Computed values

r²SCAN on HSE06 geometries predicts that the $\mathrm{Mg_{Al}}$–$\mathrm{Mg_{Al}}$ pair in 2H-aluminum nitride (charge +1, spin 3/2, about C1 symmetry, nucleus: Al with 4 N at 1.87 to 1.90 Å, 3.75 Å from the atom with the most spin) has a quadrupole coupling eQVzz/h of ²⁷Al of 3.98 MHz and a net spin on the atom (in its Voronoi cell) of -0.004 electrons.